Cr3Se4 (C2/m, monoclinic) by DFT (PBEsol) => magnetic moment 1.36 μB per atom
Pb2TiRuO6 (I4/m, tetragonal) by DFT (PBEsol) => magnetic moment 0.20 μB per atom
Na4LiCoO4 (Pmn21, orthorhombic) by PBE+U => magnetic moment 0.00 μB per atom
Rh3Co7 (P3m1, trigonal), biaxially strained by -2% in the (0001) plane by DFT-LDA => magnetic moment 1.17 μB per atom